| Formula | Symmetry | Case | Method | Remark | Result |
|---|---|---|---|---|---|
| polar orthorhombic (Pca21) ZrO2 with Sr on 6.25% of the cation sites and Ta on 12.5% of the cation sites | - | stress-free, one quasi-random Zr26Ta4Sr2O64 cell, uniform polarization reversal with the polar and spacer layers swapping roles | r²SCAN+rVV10 | this method missed its lab check; another path to the same state is lower; real films switch at far lower fields | intrinsic coercive field from the path's steepest slope (forward) 7.2 MV/cm; intrinsic coercive field from the path's steepest slope (backward) 8.5 MV/cm |
| hydroxyl-covered anatase TiO2(001) with a terminal OH density of 4.7 × 10¹⁴ cm⁻² | - | C atom (bonded to H, 2 C and Hf; one of 5 alike) of intact adsorbed HfCp(NMe2)3, coverage 0.78 per nm² | PBEsol ΔSCF on r²SCAN+rVV10 geometries | not checked against measurements; the real surface's full reconstruction is left out; at best metastable, as a reacted form is lower | core-level C 1s binding-energy shift (relative to C bonded to H, 2 C and Hf in gaseous HfCp(NMe2)3) 0.24 eV |
| gallium nitride | - | O_{i} center, neutral | HSE06 (partly with r²SCAN force constants) + T-matrix | not checked against measurements | lowest resonant phonon-scattering frequency (sharp or broad, from the scattering phase shifts) 2.7 THz |
| quartz (silica) | P3_221, no. 154 | Mg_{Si}–Ge_{Si} complex, charge -1, spin 1/2, about C1 symmetry, nucleus: Si with 4 O at 1.61 to 1.62 Å, 5.78 Å from the atom with the most spin | DD-PBE0 on HSE06 geometries | HSE06, which gave the structure, may spread the hole too far | net spin on the atom (in its Voronoi cell) 0.000 electrons |
| alpha-Al2O3 | R-3c | interstitial Mo, net spin 1 μB at charge +1 and 0 μB at charge 0 | r2SCAN | such barriers missed their lab check, and real ones can be far lower | classical capture barrier from the configuration-coordinate curves (electron capture at charge +1) 0.17 eV; Marcus capture barrier (electron capture at charge +1) 0.16 eV |
| TiN(111), with a full layer of NH in the places of the next N | - | surface Ti atom (bonded to 5 N, and to N of the adsorbate; 1.1 Å below the adsorbate-free surface's top heavy atom; one of 2 alike) beside adsorbed atomic N, coverage 1.08 per nm² | RPBE ΔSCF on r²SCAN+rVV10 geometries | its lab check passed, but had no case like this; an idealized termination; its calibration, in a metal, may not carry over; a bond of the surface opens | core-level Ti 2p3/2 binding energy (from the Fermi level, calibrated to one measured line) 454.72 eV |
| non-crystalline In–Ga–Zn oxide with [In]:[Ga]:[Zn] = 1:3:6 | - | Ga atom (neighbours O at 1.83, 1.84 and 1.90 Å; H at 1.61 Å; nearest metal Zn at 2.99 Å; 1.61 Å from the defect) at an O vacancy holding one H (charge +1; as H on metal; the missing O was bonded to 2 Ga and 2 Zn; nearest metals Zn at 1.8 Å, Ga at 1.9 Å, Ga at 2.4 Å, Zn at 2.4 Å and Ga at 3.5 Å) | LAK on r²SCAN geometries | such values missed their lab check; a learned potential made the glass | quadrupole coupling C_Q of ⁷¹Ga 14.8 MHz; field-gradient asymmetry η 0.01 |
| amorphous ternary oxide containing indium and zinc in a mole ratio of 1 to 1 | - | O atom (neighbours Zn at 1.99 Å (which has 4 O), In at 2.10 Å (6 O), In at 2.23 Å (6 O), In at 2.28 Å (5 O)), defect-free, quenched sample 5 | LAK ΔSCF on r²SCAN geometries | not checked against measurements; a learned potential made the glass | core-level O 1s binding-energy shift (relative to its element's mean in the defect-free film) 0.01 eV |
| AlN(10-10):OH,H (OH on each top Al, H on each top N) | - | recoil ejection of Al from the surface, kick along the outward normal to the Al atom, which has 4 Al-N bonds to the surface and lies 3.09 Å below the highest atom, 0.93 nm² cell at 0 K, one trajectory after a recoil of 24.74 eV | r²SCAN molecular dynamics | - | rise of the Al (at 33.95 fs) 3.51 Å; rise of the Al (at 40.93 fs) 4.01 Å; rise of the Al (at 48.95 fs) 4.54 Å; rise of the Al (at 57.21 fs) 5.01 Å; rise of the Al (at 68.11 fs) 5.53 Å; rise of the Al (at 81.44 fs) 6.03 Å |
| the intermediate in the aqueous cleavage of the Si-C bond of Si(CH3)(OH)2-CH3 (a cluster model of a low-k organosilicate) by OH⁻ | - | 3 further explicit waters, etchant at 1 mol/L, associative path; at this point: adduct | ωB97M-V/SMD//B3LYP-D4 | - | Si-C Wiberg bond order (bond to the leaving group) 0.77; intrinsic atomic orbital charge on the central Si 1.66 e; intrinsic atomic orbital charge on the leaving C -0.91 e |
| non-crystalline In–Ga–Zn oxide with [In]:[Ga]:[Zn] = 2:3:1 | - | O atom (neighbours Ga at 1.81 Å (which has 4 O), Ga at 1.92 Å (5 O), In at 2.12 Å (6 O)), defect-free, quenched sample 1, 1 eV broadening, energy scale calibrated to ZnO's measured peak | r²SCAN with a full core hole | not checked against measurements; a learned potential made the glass | peak cross-section of the O K-edge absorption (1st of 4 peaks) 0.91 Mb; peak cross-section of the O K-edge absorption (2nd of 4 peaks) 0.97 Mb; peak cross-section of the O K-edge absorption (3rd of 4 peaks) 0.36 Mb; peak cross-section of the O K-edge absorption (4th of 4 peaks) 0.35 Mb |
| the first transition state in the aqueous cleavage of the Ge-Se bond of GeH2(OH)-SeGeH3 (a cluster model of GeSe) by HF | - | 3 further explicit waters, etchant at 1 mol/L, associative path; at this point: Ge-F forms and 2 H transfers | ωB97M-V/SMD//B3LYP-D4 | - | Ge-Se Wiberg bond order (bond to the leaving group) 0.69; intrinsic atomic orbital charge on the central Ge 0.96 e; intrinsic atomic orbital charge on the leaving Se -0.57 e; Ge-F Wiberg bond order (forming bond) 0.31 |
| AlSc | Pm-3m, no. 221 | Au diffusing by the vacancy mechanism, on Sc's site, paired with a vacancy of Sc | RPBE on r²SCAN geometries | not checked against measurements; the whole cell distorts, so it may depend on the cell's size; an upper bound; activation energies built on it missed their lab check | migration barrier (in all three dimensions) 1.09 eV; top of the highest hop in which the guest moves (above the lowest guest-vacancy pair) 0.71 eV |
| CH3OH adsorbed on Ru(0001) precovered with 1.3 cod per nm² | - | 1.59 nm² cell, cod: 1,5-cyclooctadiene | rev-vdW-DF2 | this method missed its lab check on clean surfaces; the clean surface's cell may differ in width | change in adsorption energy from the clean surface (positive if weaker) 0.15 eV |
| non-crystalline In–Ga–Zn oxide with [In]:[Ga]:[Zn] = 1:1:4 | - | O atom (bonded to 1 In, 1 Ga and 2 Zn; 3.79 Å from the defect) at an O vacancy holding two H (charge +2; as one H on metal and a hydroxyl; the missing O was bonded to 2 In and 2 Zn; nearest metals In at 1.9 Å, Zn at 2.1 Å, Zn at 2.2 Å, Ga at 3.1 Å and In at 3.2 Å) | HSE06 on r²SCAN geometries | such values missed their lab check; a learned potential made the glass | quadrupole coupling C_Q of ¹⁷O 3.26 MHz |
| O-vacancy defect close to the Al2O3-on-GaAs(001) interface (GaAs termination: As) | - | 1.8 Å into the amorphous Al2O3 from interface 1, the upper As-terminated (001) face of GaAs against Al2O3 | r2SCAN | one site in one model; shallow levels aren't counted | stable charge across the gap of GaAs 0.00 e |